According to optB88-vdW//rev-vdW-DF2, the reaction SiBrCl3* → SiBrCl2* + Cl* on Si-terminated TiSi(210) (axes b < c < a) (remark: the same calculation in rev-vdW-DF2 missed its lab check) has an activation barrier from the adsorbed reactant of 0.40 eV and an energy of the transition state relative to the gas-phase reactant of -0.37 eV.

At the RPBE//rev-vdW-DF2 level, H loss from adsorbed cyclopentadienyl to give cyclo[CCHCHCHCH]* and H* on Ru(10-11) shows an activation barrier from the adsorbed reactant of 0.68 eV.

According to optB88-vdW//rev-vdW-DF2, the surface reaction SiN_ad → N_ad + Si_ad on the Al termination of γ-TiAl(110) (remark: the same calculation in rev-vdW-DF2 missed its lab check) has an activation barrier from the adsorbed reactant of 0.27 eV.

At the rev-vdW-DF2 level, the reaction CH3CH(CH3)NCHCNC(CH3)CH3* → CH3CH(CH3)NCHCNC(CH2)CH3* + H* on Ni(111) (remark: this method missed its lab check) shows an activation barrier from the adsorbed reactant of 0.81 eV.

According to rev-vdW-DF2, the dissociation of adsorbed CH₂OH into adsorbed HCHO and H on the Co/Si-terminated CoSi₂(110) surface (remark: this method missed its lab check) has an activation barrier from the adsorbed reactant of 0.38 eV.

At the rev-vdW-DF2 level, the dissociation of adsorbed MoO₂Br₂ into adsorbed MoOBr₂ and O on Br-precovered Mo(110) (5.3 Br atoms per nm²) (slab cell with a surface area of 1.12 nm²) (remark: this method missed its lab check on clean surfaces' barriers; the layer rearranges into a higher form than its reference, and a lower one may exist; the saddle has no imaginary mode on a rigid slab) shows an activation barrier from the adsorbed reactant of 0.16 eV.

At the rev-vdW-DF2 level, H loss from cyclo[C(CHCH)CCHCHCH]* to the surface, giving cyclo[C(CHC)CCHCHCH]* + H*, on Rh(211) (remark: this method missed its lab check) shows an activation barrier from the adsorbed reactant of 0.60 eV.

At the rev-vdW-DF2 level, the reaction SiFN(CH3)2* → N(CH3)2* + SiF* on Si-terminated C49-TiSi2(021) (axes a < c < b) (remark: this method missed its lab check) shows an activation barrier from the adsorbed reactant of 0.24 eV.

According to rev-vdW-DF2, the formation of MoO₂N* and H* from MoO₂(NH)* on the Mo/N-terminated β-Mo₂N(001) slab (remark: this method missed its lab check) has an activation barrier from the adsorbed reactant of 1.26 eV.

According to rev-vdW-DF2, WF* + * → W* + F* on Si-terminated tetragonal WSi₂(112), with * a surface site (remark: this method missed its lab check) has an activation barrier from the adsorbed reactant of 1.04 eV.

According to rev-vdW-DF2, the dissociation of adsorbed HCN into adsorbed CN and H on the Co/Si-terminated CoSi(100) surface (remark: this method missed its lab check) has an activation barrier from the adsorbed reactant of 0.63 eV and an energy of the transition state relative to the gas-phase reactant of -0.63 eV.

At the optB88-vdW//rev-vdW-DF2 level, the reaction Ru(cyclo[CCHCHCHCHCH])(chd)* → Ru(chd)* + cyclo[CCHCHCHCHCH]* on Al-terminated RuAl(100) (chd: 1,3-cyclohexadiene) (remark: the same calculation in rev-vdW-DF2 missed its lab check; the saddle has no imaginary mode on a rigid slab) shows an activation barrier from the adsorbed reactant of 0.87 eV.